DFT-PBEsol predicts that the (10-10) surface of SiGe (R-3m) (3.4 Å film, hydrogen-capped) has a surface energy γ relative to the bulk crystal and gas-phase H$_2$ of 0.333 J m⁻².
DFT-r2SCAN gives the (11$\bar{2}$0) facet of hexagonal-diamond Ge (6.1 Å thick hydrogen-passivated film) a surface energy γ relative to the bulk crystal and gas-phase H$_2$ of 0.360 J m⁻².